formula	space group	method	magnetic moment per atom [Bohr magnetons per atom]
CuFeAlS4	P4_122	r2SCAN	0.00